DFT results

La3BiS2(11-20) (P-3m1), thickness t = 6.4 Å | r2SCAN meta-GGA | specific surface energy 0.9 J/m²
Zr2IrP(010) (P21/m), thickness t = 7.6 Å | DFT (PBEsol) | specific surface energy 2.0 J/m²
PdPtGe(100) (P4/nmm), thickness t = 5.7 Å | r2SCAN meta-GGA | specific surface energy 1.4 J/m²
CsVCl6(110) (F-43m), thickness t = 14.2 Å | r2SCAN meta-GGA | specific surface energy 0.1 J/m²